When neutral v$_{\mathrm{Si}}$ (site 5 of 7) in monoclinic Ge$_{5}$Si$_{7}$ (Cm) (36-atom cell, Si-rich growth conditions) is calculated with PBE (remark: doubtful: it includes the strain energy of another functional's geometry), the E$_{f}$ is 2.8 eV.
When a neutral Ge vacancy (site 2 of 2) in Si3CGe2 (P3m1) (24-atom cell, from the pure elements) is calculated with r2SCAN (remark: doubtful: it includes the strain energy of another functional's geometry), the E$_{f}$ is 2.4 eV.
We ran revPBE+D3(BJ) on neutral v$_{\mathrm{Se}}$ (site 2 of 2) in trigonal In$_{3}$GaSe$_{2}$S$_{2}$ (P3m1) (32-atom supercell, referenced to the pure elements) (remark: doubtful: it includes the strain energy of another functional's geometry) and found that its E$_{f}$ is 2.1 eV.
When neutral v$_{\mathrm{Cs}}$ (site 2 of 2) in hexagonal Cs$_{2}$Mg$_{2}$Br$_{3}$I$_{3}$ (P$\bar{6}$m2) (30-atom supercell, referenced to the pure elements) is calculated with PBE+D3, the E$_{f}$ is 5.3 eV.
We ran WC on neutral v$_{\mathrm{Zr}}$ in trigonal Zr$_{2}$TiN$_{3}$ (P$\bar{3}$m1) (24-atom supercell, referenced to the pure elements) (remark: doubtful: it includes the strain energy of another functional's geometry) and found that its E$_{f}$ is 3.6 eV.
When neutral v$_{\mathrm{N}}$ (next to 5 Hf and 1 Ti) in tetragonal Hf$_{2}$TiN$_{3}$ (I4/mmm) (30-atom supercell, referenced to the pure elements) is calculated with PBE (remark: doubtful: it includes the strain energy of another functional's geometry), the E$_{f}$ is 3.5 eV.
We ran PBEsol on neutral v$_{\mathrm{Zr}}$ in orthorhombic BaZrO$_{3}$ (barium zirconate) (Cmmm) ((110) biaxial strain ε = +0.8%, 30-atom cell, relative to the pure elements) (remark: doubtful: it includes the strain energy of another functional's geometry) and found that its E$_{f}$ is 16.6 eV.
We ran r2SCAN+rVV10 on neutral v$_{\mathrm{Se}}$ (site 3 of 3) in trigonal Zr$_{4}$S$_{2}$Se$_{3}$Te$_{3}$ (P3m1) (48-atom supercell, referenced to the pure elements) and found that its E$_{f}$ is 2.6 eV.
We ran PBE on neutral v$_{\mathrm{Sn}}$ in A15 niobium-tin (Pm$\bar{3}$n) (32-atom cell, Sn-rich growth conditions) and found that its E$_{f}$ is 4.3 eV.
We ran PBE+D3(BJ) on neutral v$_{\mathrm{Te}}$ (site 1 of 2) in hexagonal InTe (indium monotelluride) (P$\bar{6}$m2) (32-atom cell, Te-rich growth conditions) (remark: doubtful) and found that its E$_{f}$ is 2.2 eV.
We ran r2SCAN on neutral S$_{\mathrm{i}}$ in sulvanite-type copper tantalum sulfide (P$\bar{4}$3m) (32-atom supercell, referenced to the pure elements) (remark: doubtful: it includes the strain energy of another functional's geometry) and found that its E$_{f}$ is 1.2 eV.
When neutral C$_{\mathrm{i}}$ in trigonal ZnAl$_{2}$ (P$\bar{3}$m1) (24-atom cell, Zn-rich growth conditions) is calculated with PET-MAD-S 1.6 (machine-learned potential), the E$_{f}$ is 1.5 eV.
We ran PBE on neutral v$_{\mathrm{Mg}}$ in orthorhombic CaMgAsBr (Pmm2) (32-atom supercell, referenced to the pure elements) and found that its E$_{f}$ is 2.6 eV.
When a neutral Sb interstitial in In2AsSb (P3m1) (36-atom cell, from the pure elements) is calculated with PET-OMat-S (machine-learned potential), the E$_{f}$ is 2.1 eV.
We ran PBEsol+D3(BJ) on neutral v$_{\mathrm{S}}$ in trigonal In$_{2}$SeS (P$\bar{3}$m1) (32-atom supercell, referenced to the pure elements) (remark: doubtful: it includes the strain energy of another functional's geometry) and found that its E$_{f}$ is 2.8 eV.
We ran PBE on neutral v$_{\mathrm{O}}$ (next to 2 Ti) in monoclinic LiBiTi$_{2}$O$_{6}$ (Pm) (30-atom supercell, referenced to the pure elements) and found that its E$_{f}$ is 4.4 eV.
We ran r2SCAN on neutral Pt$_{\mathrm{V}}$ in orthorhombic VPt$_{2}$Si$_{3}$ (Pmc2$_{1}$) (24-atom supercell, referenced to the pure elements) (remark: doubtful: it includes the strain energy of another functional's geometry) and found that its E$_{f}$ is 1.0 eV.
When neutral v$_{\mathrm{In}}$ (site 3 of 4) in orthorhombic In$_{3}$SbBi$_{2}$ (Pmm2) (24-atom supercell, referenced to the pure elements) is calculated with PBEsol, the E$_{f}$ is 0.9 eV.
When a neutral Sn vacancy in Si3Ge2Sn (P3m1) (under +1% of biaxial strain in the (0001) plane (on the ordered crystal's own axes), 24-atom cell, from the pure elements) is calculated with PBEsol, the E$_{f}$ is 1.8 eV.
We ran revPBE on a neutral Li interstitial in rock-salt BaS (Fm-3m) (32-atom cell, Ba-rich) (remark: doubtful: it includes the strain energy of another functional's geometry) and found that its E$_{f}$ is 0.7 eV.
When neutral O$_{\mathrm{i}}$ in wurtzite cadmium selenide (P6$_{3}$mc) (36-atom cell, Se-rich growth conditions) is calculated with r2SCAN (remark: doubtful: it includes the strain energy of another functional's geometry), the E$_{f}$ is 0.3 eV.
When a neutral P-on-Al antisite (next to 4 As) in Al3PAs2 (I-4m2) (30-atom cell, from the pure elements) is calculated with LDA (remark: doubtful: it includes the strain energy of another functional's geometry), the E$_{f}$ is 2.7 eV.
When neutral C$_{\mathrm{N}}$ (next to 5 Hf and 1 Ti) in tetragonal Hf$_{3}$TiC$_{2}$N$_{2}$ (P4mm) (32-atom supercell, referenced to the pure elements) is calculated with PBEsol (remark: doubtful: it includes the strain energy of another functional's geometry), the E$_{f}$ is 2.2 eV.
We ran PBE on the neutral Al vacancy (V_Al) (site 3 of 4) in trigonal Al4GaInN6 (P3m1) (vs. pure elements, 36 atoms/cell) (remark: doubtful) and found that its E$_{f}$ is 8.7 eV.